## monoclinic Ag₃Hf₂F₁₄ in C2/m, no. 12
DFT-r2SCAN results
net magnetic moment: 0.00 μB/atom

## orthorhombic Na₄Al₃Si₃O₁₂(OCN) in Ccc2, no. 37
DFT-r2SCAN results
net magnetic moment: 0.00 μB/atom